## gaseous MoO(OiPr)4
PBE0-D3(BJ) results
total dipole moment: 3.33 D
HOMO eigenvalue: -7.74 eV
computed E_gap (HOMO-LUMO): 5.18 eV
zero-point vibrational energy: 1041.2 kJ/mol
standard molar entropy at 298 K: 686 J/(mol K)
harmonic wavenumber of the strongest infrared band: 1010 cm⁻¹